Computed values

At the PBE+D3(BJ) level, a free-standing 2D crystal of ReSSe (P-3m1, no. 164) (4 layers) shows an electron work function of 4.21 eV.
At the GGA-PBEsol level, a (10-10)-oriented alpha-Hf surface (5.5 Å film) shows an electron work function of 4.05 eV. When Hf (hcp, P63/mmc) is measured, the work function is 3.9 eV (photoemission).
At the GGA-PBEsol level, the (11-20) face of Nb-Cu compound NbCu (P6$_{3}$/mmc, no. 194) (4.0 Å film) shows an electron work function of 4.26 eV.
At the LDA level, a (001)-oriented orthorhombic NiGe surface (8.6 Å film) shows an electron work function of 4.75 eV.
At the GGA-PBE level, the (100) surface of NbPSe (Immm) (6.9 Å film) shows an electron work function of 4.91 eV.
At the PBE+SOC level, a thin film exposing the (0001) face of Zr (about 8 Å thick) shows an electron work function of 3.48 eV.
At the r²SCAN level, the (001) face of lithium rhodium hydride (Li$_{4}$RhH$_{4}$) (I4/m, no. 87) (4.1 Å film) shows an electron work function of 3.00 eV.
At the vdW-DF-cx level, the (001) surface of FeCo2 (Cmcm) (6.1 Å film) shows an electron work function of 4.84 eV.